Calculated properties

At the HSE06 on r2SCAN geometries level, an In atom (bonded to 5 O at 2.05 to 2.40 Å) in amorphous In-Ga-Zn oxide (In:Ga:Zn = 5:1:6) (defect-free, quenched sample 7) (remark: such values missed their lab check, which had only other elements; a learned potential made the glass) shows an indium-115 quadrupolar coupling C_Q of -182 MHz.
At the r2SCAN + T-matrix and Boltzmann transport level, the point defect W_Ga in corundum-type gallia (charge state +3, free-carrier scattering neglected, defect concentration 1 × 10²⁰ cm⁻³) (remark: this method missed its lab check on dopants that give free carriers; the defect's scattering is probably a little low) shows an avg. phonon-defect relaxation rate 1/τ_def (f = 1.5 THz) of 6.0 ns⁻¹, an avg. phonon-defect relaxation rate 1/τ_def (f = 2 THz) of 35 ns⁻¹, an avg. phonon-defect relaxation rate 1/τ_def (f = 3 THz) of 220 ns⁻¹, an avg. phonon-defect relaxation rate 1/τ_def (f = 4 THz) of 130 ns⁻¹, an avg. phonon-defect relaxation rate 1/τ_def (f = 6 THz) of 150 ns⁻¹ and an avg. phonon-defect relaxation rate 1/τ_def (f = 8 THz) of 150 ns⁻¹.
At the optB88-vdW//rev-vdW-DF2 level, SiH₂Cl₂(a) → SiHCl₂(a) + H(a) on Si-terminated Mo₃Si(110) predosed to a coverage of 5.9 I atoms/nm² (A = 1.35 nm²) (remark: the same calculation in rev-vdW-DF2 missed its lab check on clean surfaces' barriers; any barrier to entering the layer is left out) shows a transition-state energy referenced to the vapor-phase reactant of 0.83 eV.
According to harmonic transition-state theory on r2SCAN+rVV10//rev-vdW-DF2, CH₃N(CH₂)CH₂* dissociation to CH₃N(CH)CH₂* + H* at the (111) surface of platinum (remark: the same calculation in rev-vdW-DF2 missed its lab check on barriers) has a log10(k_1/s⁻¹), forward step, T = 200 °C of 6.2, a log10(k_1/s⁻¹), forward step, T = 300 °C of 7.6, a log10(k_1/s⁻¹), forward step, T = 400 °C of 8.7 and a log10 of the reverse rate constant in s⁻¹ at 300 °C, per site at unit coverages of 4.2.
At the B3LYP-D4/C-PCM level, the reaction intermediate for cleavage of the Mo–O bond in MoO₂(OH)-OMoO₂OH (MoO₃ cluster model) by HF in aqueous solution (2 further explicit waters, etchant at 1 mol/L, a path on which the metal first binds the new group; at this point: with the bond whole and a new group other than water on the metal) shows an interatomic distance r(Mo-O) for the bond to the departing group of 1.936 Å, a new Mo–F bond length of 1.917 Å and an angle θ between the newly formed bond and the bond to the leaving group (LG) of 150 degrees.
At the r2SCAN+rVV10 level, N-substituted t-phase HfO₂ (space group P42/nmc), 3.12% of anion sites N, 1.56% of O sites vacant for charge compensation (epitaxially constrained to the polar phase's 0% biaxially strained (111) plane, in its own most stable orientation, Hf₃₂O₆₁N₂ cell) (remark: this method missed its lab check; the tetragonal cell is distorted, and is tetragonal only on average) shows an energy difference from the polar Pca2_1 film, E − E_film(Pca2_1) of 54.9 meV per formula unit.
According to rev-vdW-DF2//r2SCAN+rVV10, the reaction HI(g) → I(surface) + 1/2 H2(g) on InP(110) + 4.1 I/nm² (adsorbed on the bare surface) (cell area 1.47 nm²) (remark: r2SCAN+rVV10 missed its lab check on metals; a rebuilt layer, which a real surface needn't reach) has a mean differential reaction energy over the range from zero to this coverage of -1.33 eV.
At the r2SCAN level, polar orthorhombic (Pca21) Hf0.5Zr0.5O2 with Ba on 3.12% of the cation sites and compensating vacancies on 1.56% of the O sites (clamped to the polar phase's (001) plane at -3% biaxial strain, in its own lowest orientation, one quasi-random Zr16Hf15BaO63 cell) (remark: not checked against measurements) shows a min(a_pc, b_pc, c_pc) of 4.903 Å, an intermediate pseudocubic lattice constant of 5.130 Å and a largest of the three pseudocubic cell lengths of 5.342 Å.
At the rev-vdW-DF2 level, CH₂CHCH on the Al/Ir-terminated (110) surface of IrAl at an initial Al(CH₃) coverage of 5.9 nm⁻² (A = 1.02 nm²) shows a shortest adsorbate-to-substrate C–Ir bond distance of 1.96 Å, a longest C-H bond length in the adsorbate of 1.10 Å and a longest C-C bond length in the adsorbate of 1.43 Å.
According to r2SCAN+rVV10, a single Cl adatom on clean TiC(100) has a d_min(adatom–Ti) at the saddle point of the lowest-energy hopping path of 2.50 Å, a height h at the TS of the most favorable hop, above the top atom of the clean surface of 2.21 Å, a Bader charge at the transition state for the most favourable hop of -0.65 e and an unsigned Hirshfeld spin moment of the adatom in the transition state for the easiest hop of 0.00 Bohr magnetons.
According to r2SCAN, the point defect La_Ta in Ta₄N₅ (I4/m, tetragonal) has a La Bader charge of 1.60 e, a local magnetic moment on La of 0 Bohr magnetons, a V_rel of 15.3 Å³ and a minimum La-N distance of 2.32 Å.
According to TASK on r2SCAN geometries, La-doped β-Ga₂O₃ (C2/m, 1.67% of Ga sites substituted, 6.3×10²⁰ cm⁻³) (dopants: neutral and periodic, site neighbors: 6 O, lattice: undoped r2SCAN, SOC: off) (remark: the same calculation in HSE06 missed its lab check; other states lie between the host-like edges) has a computed shift in bandgap energy from the undoped to the doped crystal (host-like band edges) of 0.065 eV.
At the binary-encounter-Bethe (BEB) theory on G0W0 levels//ωB97X-D3(BJ) level, gaseous Zn(SiH3) (name: (silyl)zinc) (remark: not checked against measurements) shows a total ionization cross section at an incident electron energy of 8 eV of 0.196 Å², a total ionization cross section at an incident electron energy of 10 eV of 0.629 Å², a total ionization cross section at an incident electron energy of 12 eV of 1.24 Å², a total ionization cross section at an incident electron energy of 15 eV of 2.67 Å², a total ionization cross section at an incident electron energy of 20 eV of 4.73 Å² and a total ionization cross section at an incident electron energy of 30 eV of 7.19 Å².
According to HSE06-D3(BJ)//r2SCAN+rVV10, the reaction O-SiHCl2* + N2O → O-SiCl2(OH)* + N2 (oxidant's insertion; following O-H* + SiHCl3 → O-SiHCl2* + HCl; the grafted Si is bonded to one O of the surface) on α-cristobalite SiO₂(101) with a single-silanol density of 4.9 nm⁻² (simulation cell of area 1.63 nm²) (remark: not checked against measurements) has an intrinsic activation energy (adsorbed state to transition state) of 2.19 eV, a TS energy relative to isolated reactants of 1.92 eV, a back-reaction barrier from the surface-bound products of 5.97 eV and an overall barrier height including desorption, max(E_j − E_i) over all states i and later states j of 2.19 eV.
At the rev-vdW-DF2 level, the band of the antisymmetric Mo-F stretch of F bonded to Hf and Mo (one mode per cell) at the reacting site after the step MoF6 → MoF5* + F* on clean monoclinic HfO₂(-111) surface (simulation cell of 1.3 nm²) (remark: not checked against measurements; other bonds also changed, which the equation doesn't show; the product may have lower forms; less sure, as it couples to atoms that were held) shows an infrared intensity per cell for polarization perpendicular to the surface of 0.0 km/mol.
According to rev-vdW-DF2, the band of the Si-N stretch of NH bonded to two Si (mixed with the Si-F stretch of F bonded to Si; one mode per cell) on amorphous Si3N4 with 4.3 F and 4.3 NH per nm² (simulation cell of 1.2 nm²) (remark: one small patch, and a learned potential made the glass) has a mean internuclear distance r of the bonds taking part in the stretch of 1.700 Å.
According to rev-vdW-DF2, RhF₆(ads) on Zn-precovered Rh(111) with an Zn areal density of 15.9 × 10^14 cm⁻² (A = 1.01 nm²) (remark: this method missed its lab check on clean surfaces; it may split as it lands; it binds differently on the clean surface) has a ΔE_ads relative to the clean surface (positive = weaker adsorption) of -1.15 eV.
According to r2SCAN+rVV10, an N atom (bonded to 3 H, and to Cu of the surface) of intact adsorbed NH3 on clean Cu(100) (adsorbed at a surface density of 0.99 × 10¹⁴ per cm²) has a r(N-H) of 1.02 Å, a r(N_ads–Cu_surf) of 2.07 Å and a vertical distance above the highest heavy atom of the adsorbate-free surface of 2.2 Å.
At the r2SCAN level, NbAl3 (I4/mmm) (D022 structure, in shear on (001) along [010], other stresses relaxed) shows a strain normal to the shear plane at 21% shear strain of 3.4 %.
At the PBEsol at r2SCAN's lattice level, the (Hᵢ–V_Ga) defect complex in gallium(III) arsenide (charge -2, C3v symmetry, local vibrational mode: the highest of 2, mainly a stretch of As-H) shows a harmonic frequency calculated in the 64-atom host supercell with one k-point of 1993 cm⁻¹.
At the HSE06 level, the point defect S_C in cubic diamond (carbon) (charge +1, spin 1/2, about C3v symmetry, nucleus: C with 3 C at 1.52 to 1.53 Å and 1 S at 1.82 Å, 1.82 Å from the atom with the most spin) shows a carbon-13 contact hyperfine coupling of 187 MHz, an anisotropic ¹³C HFC A_aniso (A∥ = A_iso + 2A_aniso) of 16.6 MHz, a spin-up minus spin-down electron count in the atom's Voronoi cell of 0.145 electrons, a s-orbital spin population in the atom's PAW sphere of 0.026 electrons and a net p-electron spin within the atom's projector augmented-wave sphere of 0.091 electrons.
At the one-shot HSE06 on r2SCAN+rVV10 orbitals and geometries level, a slab model of the orthorhombic Pca21 Hf₀.₅Zr₀.₅O₂ (111) surface (free-standing, 5 cation layers) (polarization along c, alternating Hf and Zr planes, 4 O replaced by NH per 45 Å² cell on each surface) (remark: not checked against measurements; sensitive to the arrangement of H; the k-mesh can miss a band edge) shows a depth of the conduction band minimum below the vacuum level of the negative polar face of 2.16 eV.
According to LAK with a full core hole on r2SCAN geometries, a hydroxyl's O at interstitial H (charge +1) in a-InGaZnO (In:Ga:Zn = 2:3:1) (remark: such values missed their lab check; a learned potential made the glass; some sites aren't minima in HSE06; some sites include a lasting rearrangement of the glass) has an O K-edge onset for O bonded to 3 In (σ = 0.25 Mb, 1 eV broadening, calibrated to expt. ZnO peak, avg. of 6 sites) of 533.47 eV, a ⟨E_onset⟩ of O K-edge XAS over the 9 sites bound to 1 In and 1 Ga (σ = 0.25 Mb, 1 eV smearing, energy scale set by the measured ZnO peak) of 533.72 eV, a ⟨E_onset⟩ of O K-edge XAS over the 3 sites bound to 1 In and 2 Ga (σ = 0.25 Mb, 1 eV smearing, energy scale set by the measured ZnO peak) of 534.20 eV, a mean O K-edge NEXAFS onset of the 4 sites having 1 In, 1 Ga and 1 Zn as bonded neighbours (threshold of 0.25 Mb, spectra broadened by 1 eV and calibrated to the experimental peak of ZnO) of 533.66 eV, a site-averaged O K-edge XANES centroid (34 sites, range 528–548 eV, broadening 1 eV, aligned to the experimental ZnO peak) of 539.46 eV and a centre of gravity of the oxygen K-edge X-ray absorption from 528 to 548 eV, with 1 eV broadening and the energy scale set by the measured ZnO peak, smallest of 34 site values of 538.85 eV.
At the HSE06 ΔSCF on r2SCAN+rVV10 geometries level, a C atom (bonded to 3 H and N; one of 8 alike) of intact adsorbed Hf(NMe2)4 on AlN(0001), with OH on three in four of the top Al atoms and H2O on the rest (coverage 1.00 per nm²) (remark: its lab check passed, but had no case like this; the slab has an unscreened polarization field; the surface is metastable, as it has a lower form; the slab's own field lowers the top's lines by roughly 0.55 eV against the substrate's; at best metastable, as a reacted form is lower) shows a C 1s core ionization energy (relative to the vacuum level of the surface with no adsorbate, calibrated using one experimental peak) of 290.31 eV.